Calculated properties

Compound  Symmetry  Case  Theory  Result  lab value
wurtzite ZnSe  P63mc  Ta substituting for Zn, 12.5% Ta  DD-r²SCANH  theoretical widest gap in the density of states around E$_{F}$ 1.200 eV; cell spin magnetic moment 3 μB; largest atomic spin magnetic moment 1.591 μB  undoped ZnSe (wurtzite, P63mc): band gap = 2.8 eV (0 K, direct)
monoclinic barium titanium oxide (BaTiO$_{3}$)  C2/m  -  DD-r²SCANH  theoretical widest gap in the density of states around E$_{F}$ 6.506 eV; theoretical electronic gap between occupied and empty levels 6.506 eV  BaTiO3 (tetragonal, P4mm): band gap = 3.3 eV